Calculated properties

1. Na₂Y₂(PO₄)₂(SO₄) [Cc, #9]: r²SCAN enthalpy of formation -2.73 eV/atom
2. copper titanium nitride (CuTi₆N₄) [R3̄m, #166]: r²SCAN enthalpy of formation -1.47 eV/atom